1. antipolar Pbca Hf₀.₅Zr₀.₅O₂ (211) slab in vacuum (5 cation layers), indices based on a 10.0 × 5.2 × 5.1 Å unit cell, layered Hf/Zr ordering, 4 adsorbed H₂O per face, 90 Å² surface cell: LDA on r2SCAN+rVV10 geometries (remark: not checked against measurements) energy above the monoclinic bulk (space group P21/c), with H₂O referenced to the free molecule at 0 K 92.4 meV per cation, bulk energy of the parent phase with respect to monoclinic P21/c bulk 26.8 meV per cation